{"compound": "orthorhombic CoMnP4", "space_group": "P21212, #18", "method": "DFT-r2SCAN", "mass per unit volume [g/cm³]": 5.15, "formation energy with respect to competing phases [meV/atom]": 91, "cohesive energy [eV per atom]": 4.02, "Fermi-level density of states [per eV per atom]": 0.14}
{"compound": "orthorhombic AgB2CuSe4", "space_group": "P2221, #17", "method": "DFT-r2SCAN", "mass per unit volume [g/cm³]": 5.86, "formation energy with respect to competing phases [meV/atom]": 61, "cohesive energy [eV per atom]": 3.80}
{"compound": "LiMo2O6", "space_group": "P-1", "method": "r²SCAN+U", "mass per unit volume [g/cm³]": 4.86, "formation energy with respect to competing phases [meV/atom]": 51}
{"compound": "K2CuAuS4", "space_group": "Amm2", "method": "DFT-r2SCAN", "mass per unit volume [g/cm³]": 3.18, "formation energy with respect to competing phases [meV/atom]": 57, "cohesive energy [eV per atom]": 3.27}
{"compound": "orthorhombic FeO3Tl", "space_group": "Pnma, #62", "method": "r²SCAN+U", "mass per unit volume [g/cm³]": 8.94, "formation energy with respect to competing phases [meV/atom]": 30}
{"compound": "orthorhombic Mg4NiSi", "space_group": "Cmce, #64", "method": "DFT-r2SCAN", "mass per unit volume [g/cm³]": 2.57, "cohesive energy [eV per atom]": 2.74, "Fermi-level density of states [per eV per atom]": 0.491}
{"compound": "cubic Cu3Po4Ta", "space_group": "P-43m, #215", "method": "DFT-r2SCAN", "mass per unit volume [g/cm³]": 8.85, "formation energy with respect to competing phases [meV/atom]": -18, "cohesive energy [eV per atom]": 3.61}
{"compound": "orthorhombic BeHg2Te3", "space_group": "Imm2, #44", "method": "DFT-r2SCAN", "mass per unit volume [g/cm³]": 7.19, "formation energy with respect to competing phases [meV/atom]": 31, "cohesive energy [eV per atom]": 2.18}